Simulation summary

Crystal & Symmetry & Theory & Result \\
\hline
TlGa2F9 & P321 & r2SCAN+rVV10 & bulk modulus 49 GPa \\
tetragonal LaRe$_{4}$B$_{4}$ & P4$_{2}$/n & r2SCAN & density of B p states at the Fermi level 0.047 per eV per atom of any kind \\
rhombohedral Ba$_{2}$YbBiO$_{6}$ & R-3 & r2SCAN & volume 16 Å³/atom \\
monoclinic KVP$_{2}$S$_{7}$ & C2 & PBE & calculated band gap 0.3 eV \\